| Crystal | Case | Method | Remark | Specific resistance added to the clean boundary's [fΩ m²] | Specific resistance [fΩ m²] | Mean electron reflection probability [%] | Landauer conductance per area [×10¹⁵ S/m²] |
|---|---|---|---|---|---|---|---|
| N at the (11-22)[1-100] symmetric tilt grain boundary in hcp Ru | interstitial, 1.06 solute atoms per nm² | PBEsol + Landauer transport | the same calculation in r2SCAN missed its lab check on pure metals' clean boundaries; may not be converged | 0.049 | 0.442 | 42.5 | 0.9610 |
| H at the Σ9 (221)[1-10] symmetric tilt grain boundary in bcc Mo | at interstitial sites, 1.12 atoms nm⁻² of solute | PBEsol + Landauer transport | the same calculation in r2SCAN missed its lab check on pure metals' clean boundaries; may not be converged | 0.002 | 0.848 | 51.2 | 0.6039 |